Simulation summary

Q: What does DFT (r2SCAN) give for CuCo3TaTi (R3m, No. 160)?
A: The formation enthalpy is -0.04 eV atom⁻¹.

Task: estimate the DFT (r2SCAN) result for ordered Ga0.4Al0.6P (Cm, No. 8) (+1.5% uniaxial deformation along [100], cell otherwise fixed).
Answer: mean nearest-neighbour distance 2.373 Å, d_min(Al–first shell) 2.371 Å and maximum distance from Al to its first-shell neighbors 2.389 Å

Q: What does DFT (PBEsol) give for germanium (C2/m, No. 12) (remark: without LO-TO splitting)?
A: The top zone-centre optical mode is 301 cm^-1.
As measured, Ge (diamond, Fd-3m) has a highest zone-centre phonon of 300.7 cm⁻¹ (single crystal, 298 K, Raman scattering).

Task: estimate the MACE-MPA-0 (machine-learned potential) result for NbMnRhAl (F-43m).
Answer: lowest zone-center optical phonon frequency (negative if imaginary) 176.2 cm^-1

Q: What does DFT (PBEsol) give for Zr2Li3Ga (Fmmm)?
A: The formation enthalpy is 0.01 eV atom⁻¹.

Q: What does DFT (r2SCAN) give for AlAg2Ba (Cmcm, No. 63)?
A: The density of states within about 0.2 eV of the Fermi energy is 0.612 states/eV per atom.

Task: estimate the DFT (PBEsol) result for Cu3Pt2Co2 (C2/m, No. 12) (+1.5% equibiaxial strain in (001), other strain components zero).
Answer: density of states within about 0.2 eV of the Fermi energy 1.014 states/eV per atom, spin polarisation in the vicinity of the Fermi level -61.72 %, largest on-site spin moment 1.739 μ_B and average in-plane normal stress (+ tensile, − compressive) 6.582 GPa

Task: estimate the PET-OMat-S (machine-learned potential) result for Sn3Ge3Si2 (R3m).
Answer: mean atomic volume 27.3 Å^3/atom

Task: estimate the HSE06+D3(BJ) result for Nb2NiS4Se2 (C2/m, No. 12) ([001]–[010] shear strain: +2.4%).
Answer: calculated bandgap 0.00 eV

Q: What does hybrid DFT (HSE06) give for TiNiAgAl (F-43m) (remark: without LO-TO splitting)?
A: The top zone-centre optical mode is 334 cm^-1.

Task: estimate the GLLB-SC result for tin tetrahydride (I-43m, No. 217) (remark: doubtful).
Answer: hole conductivity effective mass (directional harmonic mean) 1.181 mₑ

Task: estimate the r²SCAN+SOC result for PtHfGe (Pnma, No. 62) (at the lattice parameters of WPtGe).
Answer: density of states within about 0.4 eV of the Fermi energy 0.285 states/eV per atom